Simulation summary

r2SCAN predicts that the recoil ejection of ZnCl from the surface of HCl-modified (5.2 nm⁻²) reconstructed a-InGaZnO$_4$ surface with OH (kick away from the surface along its normal, on ZnCl as a whole, 1 Zn-O and 2 Zn-Cl anchoring bonds, Zn 1.47 Å below the topmost atom, 1.16 nm² cell, 0 K) (remark: a learned potential made the glass) has a length of its Zn-O bond to the surface (before the kick) of 1.95 Å, a mean length of its Zn-Cl bonds to the surface (before the kick) of 2.33 Å, a Zn-Cl bond length within the group (before the kick) of 2.19 Å, a total Bader charge of the group (before the kick) of 0.55 e, a Bader charge of the kicked Zn (before the kick) of 1.19 e and a mean Bader charge of the Cl bonded to it (before the kick) of -0.62 e.